Calculated properties

Q: What does GGA-PBE give for the (111) face of AuCu3-type Bi3La (film thickness 5.8 Å)?
A: The DOS near EF (about ±0.2 eV) is 0.899 states/eV per atom.

Q: What does revPBE give for the (11-20) face of layered LiMoO2 (R-3m, #166) (film thickness 6.9 Å) (remark: doubtful)?
A: The DOS near EF (about ±0.2 eV) is 0.154 states/eV per atom.

Q: What does GGA-PBE give for the (010) face of ordered HfSi0.5Sn0.5 (P21/m, #11) (film thickness 5.9 Å)?
A: The DOS near EF (about ±0.2 eV) is 0.430 states/eV per atom.

Task: estimate the GGA-PBE result for the (110) face of Al2CoCu (Cmme, #67) (film thickness 6.4 Å).
Answer: DOS near EF (about ±0.2 eV) 0.663 states/eV per atom

Q: What does GGA-PBEsol give for the (110) surface of Ta2WRu (P4/mmm) (11.2 Å film)?
A: The DOS near EF (about ±0.2 eV) is 0.756 states/eV per atom.

Q: What does GGA-PBEsol give for the (001) face of ordered W0.5Mo0.5 (Imma, #74) (film thickness 13.3 Å)?
A: The DOS near EF (about ±0.2 eV) is 0.672 states/eV per atom.

Task: estimate the GGA-PBEsol result for columbium (Nb).
Answer: DOS near EF (about ±0.2 eV) 1.525 states/eV per atom and ⟨vF⟩ 5.565 10⁵ m/s

Q: What does GGA-PBE give for the (11-20) surface of CdSnSb2 (R3m) (7.1 Å film)?
A: The DOS near EF (about ±0.2 eV) is 0.547 states/eV per atom.